Simulation summary

## transition state of the gas-phase ligand exchange NbCp(CO)4 + AlH3 → NbH(CO)4 + AlH2Cp, singlet path, step 1 of 2
ωB97X-D3(BJ) results
aluminum–carbon distance for the bond that the reaction forms: 2.29 Å
Al-C Mayer bond order (bond formed by the reaction): 0.47

## intermediate of the gas-phase ligand exchange Mo(CH2CHCH2)Cp(CO)2 + Al(CH3)3 → Mo(CH3)Cp(CO)2 + Al(CH2CHCH2)(CH3)2, singlet, with both the old and the new bonds
ωB97X-D3(BJ) results
aluminum–carbon distance for the bond that the reaction forms: 2.19 Å
Al-C Mayer bond order (bond formed by the reaction): 0.67